Q: What does DFT-LDA give for manganese zinc sulfide (MnZn3S4) [Pm-3m]?
A: The Voigt–Reuss–Hill shear modulus is 52.42 GPa, the Hill-averaged Young's modulus is 133.8 GPa, the largest normal-mode wavenumber at the simulation cell's Brillouin-zone center is 300.2 cm^-1, the largest local spin magnetic moment μ_spin is 3.696 Bohr magnetons, the mixing energy relative to MnS and ZnS in the Fm-3m structure is 5.291 meV/atom and the Poisson's ratio from the Hill-averaged bulk and shear moduli is 0.276.